DFT results

Formula; Space group; Case; Functional; Remark; Result
ZrB2; P6/mmm; Ru substituting for B; optB86b-vdW on r²SCAN geometries; "not checked against measurements; may not be converged with the cell's size"; dissolution energy of Ru with elemental bulk Ru and B as reference states 5.76 eV
reaction RuF4* → RuF3* + F* on Al-terminated RuAl(100) precovered with 5.6 CH3 per nm²; -; supercell area of 1.07 nm²; optB88-vdW//rev-vdW-DF2; "the same calculation in rev-vdW-DF2 missed its lab check on clean surfaces' barriers; the layer rearranges into a higher form than its reference, and a lower one may exist"; "E_TS − E_IS, with the adsorbed reactant as initial state 0.67 eV; transition-state energy relative to the separately adsorbed products 1.90 eV; transition-state destabilization relative to the clean surface, both energies referenced to the gas (positive = less stable) 1.46 eV"
α-Al2O3; R-3c; C on O's site next to N on O's site, charge +2, spin 1/2, about C1 symmetry, nucleus: Al with 4 O at 1.78 to 2.06 Å, 1 N at 1.97 Å and 1 C at 2.14 Å, 2.14 Å from the atom with the most spin; r²SCAN on HSE06 geometries; the isotropic part lacks core polarization; "isotropic hyperfine parameter a for ²⁷Al -3.82 MHz; ²⁷Al anisotropic hyperfine constant b (A∥ = a + 2b) 4.18 MHz"
a-InGaZnO4; -; "In atom (neighbours O at 2.08, 2.14, 2.18, 2.19 and 2.27 Å; H at 1.90 Å; nearest metal Ga at 2.98 Å; 1.9 Å from the defect) at an O vacancy holding two H (charge 0; as two H on metals; the missing O was bonded to 3 In and 1 Zn; nearest metals In at 1.8 Å, Zn at 2.0 Å, In at 2.2 Å, In at 2.6 Å and Ga at 3.5 Å)"; r2SCAN; "not checked against measurements; a learned potential made the glass; includes a lasting rearrangement of the glass; with the core hole its sign may differ"; "initial-state ΔBE(In 1s) vs. the In mean in the defect-free film -0.02 eV; initial-state In 1s core-level binding energy shift relative to the same atom in the defect-free structure 0.12 eV"
reaction Ti(CH3CH(CH3)O)4* → Ti(CH3CH(CH3)O)3(CH3C(CH3)O)* + H* on Al-terminated Al3Ti(110) precovered with 5.9 CH3 per nm²; -; supercell area of 1.87 nm²; rev-vdW-DF2; "this method missed its lab check on clean surfaces' barriers; the barrier may be too low, as DFT didn't follow the whole path"; apparent activation barrier, referenced to the gas-phase reactant 0.88 eV
gaseous Rh(acac)(C2H4)2⁻; -; doublet, anion of: (acetylacetonato)bis(ethylene)rhodium; ωB97X-D3(BJ); -; zero-point energy correction 5.951 eV
a polycrystalline bcc W interconnect line with no liner; -; trench twice as deep as wide, 295 K, diffuse walls, grains as long as the conductor is wide; PBEsol with spin–orbit coupling + a Boltzmann-Landauer line model; "not checked against measurements; some of the line model's inputs missed their lab checks"; "resistance per length, 8 nm wide trench 2700 Ω/μm; resistance per length, 10 nm wide trench 1440 Ω/μm; resistance per length, 15 nm wide trench 463 Ω/μm; resistance per length, 20 nm wide trench 211 Ω/μm; resistance per length, 50 nm wide trench 19.5 Ω/μm"
amorphous indium gallium oxide with an atomic In:Ga ratio of 3:1; -; "In atom (bonded to 6 O; 3.53 Å from the defect) at an O vacancy holding one H (charge -1; as H on metal; the missing O was bonded to 3 In and 1 Ga; nearest metals In at 2.0 Å, Ga at 2.1 Å, In at 2.5 Å, In at 3.3 Å and In at 3.6 Å)"; r2SCAN; "not checked against measurements; a learned potential made the glass; it may ionize in a larger cell; metals trap two of the electrons, and in HSE06 such forms are almost never as stable as charge +1; includes a lasting rearrangement of the glass; without the cell's charged background, about 0.2 eV higher per unit of positive charge; with the core hole its sign may differ"; "initial-state ΔBE(In 1s) vs. the In mean in the defect-free film -0.40 eV; initial-state In 1s core-level binding energy shift relative to the same atom in the defect-free structure 0.18 eV"
gaseous Ti(O)H; -; name: hydridooxotitanium; CCSD(T)//ωB97X-D3(BJ); not checked against measurements; "vertical IE 7.80 eV; adiabatic ionisation potential (AIP) 7.48 eV; VEA 1.07 eV; electron affinity E(optimized neutral) − E(optimized anion) 1.17 eV; E(neutral) − E(anion) at the anion's equilibrium geometry 1.17 eV"
adlayer of RuCp on Ru(10-11); -; supercell area of 0.93 nm²; optB88-vdW//rev-vdW-DF2; not checked against measurements; "E_form per adsorbate (mean, 1.1 nm⁻², reference states Ru(s), CH4(g), H2(g)) 4.25 eV; E_form per adsorbate (mean, 2.2 nm⁻², reference states Ru(s), CH4(g), H2(g)) 4.29 eV; E_form per adsorbate (mean, 3.2 nm⁻², reference states Ru(s), CH4(g), H2(g)) 4.35 eV; E_form per adsorbate (mean, 4.3 nm⁻², reference states Ru(s), CH4(g), H2(g)) 4.96 eV"
β-Si3N4; -; defect pair of a N vacancy defect and Si on the N site, most favourable atomic arrangement for each defect charge; r2SCAN; "its two charges lie on unlike sites or axes; not checked against measurements"; "donor level (0/+1) above E_v 1.31 eV; pressure coefficient of the energy separation from the VBM up to the (+1/0) level 9 meV/GPa; d[E_C − ε(+1/0)]/dP 6 meV/GPa"
(1 0 11)[010] symmetric tilt grain boundary in C11b WSi2; -; -; LAK + Landauer transport; "the same calculation in r2SCAN missed its lab check on pure metals' clean boundaries; sensitive to the cell, as the crystal has few channels"; "specific resistance 10.1 fΩ m²; mean electron reflection probability 57.8 %; Landauer conductance per unit area 0.05737 ×10¹⁵ S/m²"
amorphous SiOₓ with x = 1.5 (modelled as Si44O66); -; reaction Si-O + H2O → Si-OH + H-O of one molecule with one Si-O bond, at one 1.65 Å bond picked for a low transition state, with the attacked Si bonded to 3 O and 1 Si, and the leaving O to 2 Si at an angle of 121° to the bond; PBE0-D3(BJ) on r²SCAN+rVV10 geometries; "barely checked against measurements; the glass is a bond-switching model; probably about 0.2 eV too low, to judge by coupled cluster on molecules; the highest of 2 saddles"; "transition-state energy relative to the gas-phase molecule and pristine glass 0.72 eV; reaction barrier measured from the molecule's most stable state beside the bond 1.14 eV"
extra Bi atom in OSG (SiCOH) with a methyl group on every Si; -; q = 0, ensemble mean over amorphous models, lowest-energy site in each; PBEsol on r²SCAN geometries; "not checked against measurements; the glass is a bond-switching model"; "solution energy relative to bulk Bi 2.67 eV; dissolution energy with respect to a free Bi atom -0.23 eV"
vacuum-separated Hf0.5Zr0.5O2 (111) slab containing 4 cation planes and constructed from the non-centrosymmetric orthorhombic structure (space group Pca2_1); -; P ∥ c, alt. Hf/Zr planes, 1×2 cell, 1 O²⁻ per 91 Å² relocated from (−) face to (+) face; r²SCAN+rVV10; not checked against measurements; "tensile (+) or compressive (−) surface stress along the cell's 7.14 Å axis 4.05 N/m; surface stress τ transverse to the 7.14 Å unit-cell edge (τ > 0 tensile) 3.90 N/m; abs. shear surface stress (along the 7.14 Å cell axis) 0.67 N/m"
the reaction RhF4* → RhF3* + F* on Al/Rh-terminated RhAl(110); -; -; rev-vdW-DF2; "this method missed its lab check; further bonds break past the saddle; the top lies below the separated reactants or products"; E_TS − E_IS, with the adsorbed reactant as initial state 0.43 eV
amorphous In-Ga-Zn oxide (In:Ga:Zn = 1:1:4); -; "O atom (bonded to 1 In, 1 Ga and 1 Zn; 3.12 Å from the defect) at an O vacancy holding one H (charge +1; as H on metal; the missing O was bonded to 1 In and 3 Zn; nearest metals Zn at 1.9 Å, Zn at 1.9 Å, Zn at 1.9 Å, In at 2.4 Å and Zn at 3.4 Å)"; r2SCAN; "not checked against measurements; a learned potential made the glass; without the cell's charged background, about 0.2 eV higher per unit of positive charge; with the core hole its sign may differ"; "initial-state ΔBE(O 1s) vs. the O mean in the defect-free film 0.04 eV; initial-state O 1s core-level binding energy shift relative to the same atom in the defect-free structure 0.07 eV"
wurtzite Al0.75Sc0.25N doped with 16.7% Y on the cation sites; -; (0001)-oriented film at +3% biaxial strain, single Al28Sc12Y8N48 special quasirandom structure; PBEsol; not checked against measurements; "lattice constant a 3.459 Å; c 4.784 Å"
single Cu adatom on suspended graphene with a 555-777 divacancy (3 pentagons, 3 heptagons); -; -; HSE06+rVV10 on r²SCAN+rVV10 geometries; not checked against measurements; permeation barrier across the sheet, referenced to the landing site 4.15 eV
amorphous WO3 with 4.1 OH per nm² (a model of tungsten's native oxide); -; reaction O-H* + MoO2Br2 → O-MoOBr2(OH)*, 1.46 nm² cell, gas at 10 Pa; transition-state theory on ωB97M-V//r²SCAN+rVV10; "r2SCAN+rVV10 missed its lab check on sticking probabilities; a lower path may exist; one patch of a glass that a learned potential made; with estimated vibrations"; log10 of the first-order rate constant for reaction of the adsorbed species, in s⁻¹, at 250 °C 6.1
process HBr + Ta(O)(OH)2(OTa(O)(OH)2) → Ta(O)Br(OH)2 + Ta(O)(OH)3 in the aqueous phase; -; 1 mol dm⁻³ in pure water, undissociated forms, no explicit solvent; ωB97M-V/SMD//B3LYP-D4; checked against only a few measurements; "Gibbs free energy change for the reaction at 25 °C -7.9 kJ mol⁻¹; electronic reaction energy ΔE -5.0 kJ mol⁻¹"
the gas-phase ion-pair formation e⁻ + ReBr3 → ReBr2⁺ + Br⁻ + e⁻; -; -; PBE0-D3(BJ)//ωB97X-D3(BJ); not checked against measurements; thermochemical reaction threshold ΔE(0 K) 8.15 eV
clean m-ZrO2(-111); -; reacted WF6 (split into F5W (on O and Zr) and F (on Zr)), surface coverage 0.75 nm⁻²; r²SCAN on r²SCAN+rVV10 geometries; other products may be lower; adsorbate-induced vacuum level shift relative to the adsorbate-free surface 1.05 eV
reaction AlH2(EtCp)* → AlH2* + (EtCp)* on Al/Co-terminated CoAl(110); -; -; rev-vdW-DF2; this method puts whole depositions too far uphill; energy change of the surface reaction, each species adsorbed on its own 0.14 eV